At the GGA-PBEsol level, the point defect Ta<sub>Al</sub> in Al (3.7% Ta-doped) shows a N(E) within ~0.4 eV of E<sub>F</sub> of 0.431 states/eV per atom. At the GGA-PBEsol level, the point defect Mo<sub>P</sub><sup>0</sup> (site 4 of 7) in Ta<sub>2</sub>W<sub>2</sub>Mo<sub>3</sub>P<sub>7</sub> (P3m1, no. 156) (56-atom host supercell) shows a N(E) within ~0.4 eV of E<sub>F</sub> of 0.365 states/eV per atom. At the r²SCAN level, the point defect Li<sub>Au</sub> in Au<sub>3</sub>Ag<sub>7</sub>Zn (P3, no. 143) (1 out of 9) (remark: doubtful) shows a N(E) within ~0.4 eV of E<sub>F</sub> of 0.244 states/eV per atom. At the optB86b-vdW level, Mn<sub>3</sub>Re<sub>3</sub>Cd<sub>2</sub>Ge<sub>4</sub> (Cmmm, no. 65) shows a N(E) within ~0.4 eV of E<sub>F</sub> of 0.746 states/eV per atom, a spin polarization near the Fermi level of -15.73 % and a largest local spin magnetic moment μ<sub>spin</sub> of 2.807 Bohr magnetons. According to rVV10, Fe substituting for Mo (site 1 of 3) in Mo3VS3Se5 (P3m1) (1 in 9) has a N(E) within ~0.4 eV of E<sub>F</sub> of 0.360 states/eV per atom, a spin polarization near the Fermi level of 3.49 %, a net spin magnetisation per cell of 3.801 Bohr magnetons and a largest local spin magnetic moment μ<sub>spin</sub> of 1.211 Bohr magnetons. According to r²SCAN, the point defect Fe<sub>Ga</sub> in Ti<sub>2</sub>GaC MAX phase (1 out of 8) has a N(E) within ~0.4 eV of E<sub>F</sub> of 0.445 states/eV per atom, a spin polarization near the Fermi level of -0.07 % and a largest local spin magnetic moment μ<sub>spin</sub> of 2.849 Bohr magnetons. According to MS-B86bl, the point defect Pt<sub>Pd</sub> (site 2 of 3) in Y<sub>2</sub>Pd<sub>4</sub>GaSn<sub>3</sub> (C222, no. 21) (1 out of 12) has a N(E) within ~0.4 eV of E<sub>F</sub> of 0.492 states/eV per atom. According to SCAN+rVV10, Pt<sub>4</sub>PdCu<sub>4</sub> (I4/mmm, no. 139) has a N(E) within ~0.4 eV of E<sub>F</sub> of 0.766 states/eV per atom. According to GFN1-xTB (tight binding), ordered CSi<sub>0.5</sub>Ge<sub>2.5</sub> (Pm, no. 6) has a N(E) within ~0.4 eV of E<sub>F</sub> of 0.065 states/eV per atom and an enthalpy of mixing ΔH<sub>mix</sub> from the Pmmn end members CSi<sub>3</sub> and CGe<sub>3</sub> of -10.39 meV/atom. According to GGA-PBEsol, the point defect Cr<sub>Nb</sub> (4-fold site) in Nb<sub>5</sub>Si<sub>3</sub> (Fmmm, no. 69) (1 out of 20) has a N(E) within ~0.4 eV of E<sub>F</sub> of 0.450 states/eV per atom, a spin polarization near the Fermi level of 7.69 %, a net spin magnetisation per cell of 1.438 Bohr magnetons and a largest local spin magnetic moment μ<sub>spin</sub> of 1.415 Bohr magnetons. At the TASK level, the point defect Ta<sub>Mo</sub> (8-fold site) in Nb<sub>4</sub>Mo<sub>3</sub>Ru<sub>7</sub> (P2/m, no. 10) (1 out of 6) shows a N(E) within ~0.4 eV of E<sub>F</sub> of 0.566 states/eV per atom. At the HSE level, the point defect Ag<sub>Al</sub><sup>0</sup> (site 4 of 4) in AgCuAl<sub>4</sub> (P3m1, no. 156) (24-atom host supercell) shows a N(E) within ~0.4 eV of E<sub>F</sub> of 0.277 states/eV per atom. At the HSE level, the point defect Rh<sub>Mn</sub><sup>0</sup> in a sheet of RhMn<sub>3</sub>Te<sub>8</sub> (36-atom host supercell) shows a N(E) within ~0.4 eV of E<sub>F</sub> of 0.254 states/eV per atom, a spin polarization near the Fermi level of 48.35 %, a net spin magnetisation per cell of 24.27 Bohr magnetons and a largest local spin magnetic moment μ<sub>spin</sub> of 3.702 Bohr magnetons. According to HSE, NaCd<sub>15</sub>O<sub>16</sub> (Im-3m, no. 229) has a N(E) within ~0.4 eV of E<sub>F</sub> of 0.407 states/eV per atom. According to MS2, Ba<sub>2</sub>Ga<sub>3</sub>Si (P-6m2, no. 187) has a N(E) within ~0.4 eV of E<sub>F</sub> of 0.557 states/eV per atom. According to BEEF-vdW, the point defect Rb<sub>Cs</sub> in ordered Cs<sub>0.5</sub>K<sub>0.5</sub>PtO<sub>2</sub> (Pm, no. 6) (1 out of 4) has a N(E) within ~0.4 eV of E<sub>F</sub> of 0.561 states/eV per atom. At the GGA-PBEsol level, the point defect Mg<sub>Ag</sub> in PtAgCu<sub>5</sub>Al (R3m, no. 160) (1 out of 4) shows a N(E) within ~0.4 eV of E<sub>F</sub> of 0.344 states/eV per atom. At the HSE level, Hf substituting for Nb (site 1 of 2) in TiNb3Mo4 (Pmmm) (16.7% Hf) (remark: doubtful) shows a N(E) within ~0.4 eV of E<sub>F</sub> of 0.844 states/eV per atom. According to HSE, a neutral C interstitial in Cr3As (Pm-3n) (32-atom cell) has a N(E) within ~0.4 eV of E<sub>F</sub> of 0.573 states/eV per atom. According to GGA-PBEsol, ordered Sc<sub>1.5</sub>In<sub>0.5</sub>HfN<sub>3</sub> (Pm, no. 6) has a N(E) within ~0.4 eV of E<sub>F</sub> of 0.184 states/eV per atom. At the GGA-PBEsol level, MnFePd2PtNi3 (Pmmm) shows a N(E) within ~0.4 eV of E<sub>F</sub> of 0.777 states/eV per atom, a spin polarization near the Fermi level of -23.51 %, a largest local spin magnetic moment μ<sub>spin</sub> of 3.515 Bohr magnetons and an enthalpy of mixing ΔH<sub>mix</sub> from the Pmmm end members MnFePt<sub>3</sub>Ni<sub>3</sub> and MnFePd<sub>3</sub>Ni<sub>3</sub> of 4.838 meV/atom. At the r²SCAN+SOC level, Cd substituting for In (3-fold site) in In2S (R-3m) (1 in 16) shows a N(E) within ~0.4 eV of E<sub>F</sub> of 0.271 states/eV per atom. According to BLYP, the point defect Bi<sub>Mo</sub> in MoAl<sub>5</sub> (R-3c, no. 167) (1 out of 8) has a N(E) within ~0.4 eV of E<sub>F</sub> of 0.364 states/eV per atom. According to HISS, the point defect Na<sub>Hf</sub> in HfTa<sub>3</sub>C<sub>2</sub> (P-3m1, no. 164) (25% Na-doped) has a N(E) within ~0.4 eV of E<sub>F</sub> of 0.363 states/eV per atom.